3C-SiC, strontium on the silicon site (Sr_Si), q = +2, 2 unpaired spins, without phonon-carrier scattering | PBEsol (partly with r²SCAN force constants) + T-matrix and Boltzmann transport (remark: the same calculation in r2SCAN missed its lab check on dopants that give free carriers; the defect's scattering is probably a little low; leaves out scattering by the defect's spin or reorientation; may not be converged in the phonon mesh; from a small supercell, whose images affect the defect strongly) | threshold defect concentration (lowering the lattice thermal conductivity at 300 K by 10%) 1.1e+18 cm⁻³ | threshold defect concentration (lowering the lattice thermal conductivity at 300 K by 50%) 2.4e+19 cm⁻³
zinc-blende Ge0.5Si0.5, nitrogen interstitial defect (N_i), modeled as ordered, charge state q = -1, no phonon scattering by electrons or holes | PBEsol (partly with r²SCAN force constants) + T-matrix and Boltzmann transport (remark: the same calculation in r2SCAN missed its lab check on dopants that give free carriers; from a small supercell, whose images affect the defect strongly; the real, disordered material conducts heat much less well) | threshold defect concentration (lowering the lattice thermal conductivity at 300 K by 10%) 2e+18 cm⁻³ | threshold defect concentration (lowering the lattice thermal conductivity at 300 K by 50%) 4.1e+19 cm⁻³
rhombohedral ZnInGaO4 (space group R3m, No. 160), vanadium on the zinc site, orientationally averaged, ordered configuration, +3 charge state, without scattering by free carriers | r²SCAN + T-matrix and Boltzmann transport (remark: this method missed its lab check on dopants that give free carriers; the defect's scattering is probably a little low; the real, disordered material conducts heat much less well) | threshold defect concentration (lowering the lattice thermal conductivity at 300 K by 10%) 1.5e+19 cm⁻³ | threshold defect concentration (lowering the lattice thermal conductivity at 300 K by 50%) 3.6e+20 cm⁻³